Calculated properties

Q: What does LDA give for Ta substituting for Ge (6-fold site) in titanite-type CaGe2O5 (C2/c) (1 in 8) (remark: doubtful: it includes the strain energy of another functional's geometry)?
A: The substitution energy is -2.68 eV.

Task: estimate the HSE06 result for a cadmium-for-tin substitution in Pd₂AuSn (P4/mmm, no. 123) (1/8 substitution).
Answer: substitution energy -0.24 eV

Task: estimate the GGA-PBEsol result for a lutetium substitutional in hcp Ru (P6₃/mmc, no. 194) (1/36 substitution).
Answer: substitution energy 0.88 eV

Q: What does HSE06 give for an aluminum-for-germanium substitution (site 3 of 7) in Ge₇C (Pm, no. 6) (1/28 substitution)?
A: The substitution energy is -0.15 eV.

Q: What does GGA-PBEsol give for a zinc-for-aluminum substitution (site 2 of 3) in In₂Al₃P₅ (Cm, no. 8) (1/9 substitution)?
A: The substitution energy is 1.40 eV.

Task: estimate the GGA-PBEsol result for a tin-for-carbon substitution (site 1 of 6) in Nb₂WSi₃C₆ (P3m1, no. 156) (1/24 substitution).
Answer: substitution energy 5.68 eV

Task: estimate the GGA-PBEsol result for an arsenic-for-silicon substitution in Ba₃Ge₂Si₂ (Immm, no. 71) (1/10 substitution).
Answer: substitution energy -0.42 eV

Task: estimate the HSE06 result for a germanium-for-silicon substitution in Sc₂Rh₅B₂Si (P4/mbm, no. 127) (1/4 substitution).
Answer: substitution energy 0.48 eV